| compound | system | functional | remark | ¹⁷O isotropic hyperfine coupling constant [MHz] | anisotropic ¹⁷O hyperfine coupling constant b (A∥ = a + 2b) [MHz] |
|---|---|---|---|---|---|
| m-HfO₂ | Zr–Lu defect pair (Zr_Hf–Lu_Hf), charge +1, spin 1, about C1 symmetry, nucleus: O with 1 Zr at 2.07 Å, 1 Hf at 2.10 Å, 1 O at 2.34 Å and 1 Lu at 2.43 Å, 2.95 Å from the atom with the most spin | r2SCAN on HSE06 geometries | in a test radical the isotropic part was over 25% off the all-electron value | -34.9 | -34.8 |